Computed values

r2SCAN gives Zr$_\text{Y}$ in cubic yttrium(III) oxide (charge -1, on the Y site with 6 O at 2.25 to 2.33 Å, atom: Y with 6 O at 2.24 to 2.45 Å, 3.5 Å from the defect) a ground-state Bader charge of Y of 2.09 e and a Δq$_{Bader}$(Y) relative to the pristine bulk of -0.11 e.